## Ni3Sn-type Ti₃In, substitutional Sn on the Ti site, 1 in every 18 substituted
r²SCAN results
average DOS within approximately ±0.4 eV of the Fermi level: 1.098 states/eV per atom

## ScCo₄Al (F4̄3m), substitutional Cu on the Co site, 1 in every 16 substituted
r²SCAN results
average DOS within approximately ±0.4 eV of the Fermi level: 0.808 states/eV per atom
spin polarization near the Fermi level: -40.03 %
maximum local spin moment: 1.741 μB

## BaPt₂As₂ (I4/mmm), substitutional Si on the As site, 1 in every 10 substituted
r²SCAN results
average DOS within approximately ±0.4 eV of the Fermi level: 0.419 states/eV per atom

## FeNiGa2 (P4/mmm), Zn substituting for Ga, 1 in 16
HSE06 results
average DOS within approximately ±0.4 eV of the Fermi level: 0.178 states/eV per atom

## Ag₅InSn (P4/mmm)
optB88-vdW results
average DOS within approximately ±0.4 eV of the Fermi level: 0.366 states/eV per atom

## zeta′-Au₅Sn, substitutional Pt on the Sn site, Pt doping level: 12.5%
r²SCAN results
remark: doubtful
average DOS within approximately ±0.4 eV of the Fermi level: 0.305 states/eV per atom

## L12 Ni₃Sn, substitutional Cr on the Sn site, 1 in every 8 substituted
PBEsol results
average DOS within approximately ±0.4 eV of the Fermi level: 0.828 states/eV per atom
maximum local spin moment: 1.254 μB

## TaV3Ir2Co4 (Amm2)
r²SCAN results
average DOS within approximately ±0.4 eV of the Fermi level: 0.867 states/eV per atom
formation energy referenced to the P4/mbm phases of Ta₂IrCo₂ and V₂IrCo₂: 20.74 meV/atom